DFT results

[PBEsol] CuZrTiS4 [Imma, No. 74]: heat of formation = -1.30 eV per atom
[r²SCAN+U] La2MgNiO6 [R-3, No. 148]: heat of formation = -2.83 eV per atom
[r²SCAN] Ti4Ir3 [I4/mmm, No. 139]: heat of formation = -0.83 eV per atom
[r²SCAN] HfCoGa [P-62m, No. 189]: heat of formation = -0.51 eV per atom
[r²SCAN] ZnGaON [Pmc21]: heat of formation = -1.08 eV per atom
[optB86b-vdW] Ge3Te4 [R-3m, No. 166]: heat of formation = -0.06 eV per atom
[r²SCAN+D4] P4Se5 [Pna21, No. 33]: heat of formation = -0.07 eV per atom
[r²SCAN] Al2Ge2O7 [C2/c, No. 15]: heat of formation = -2.48 eV per atom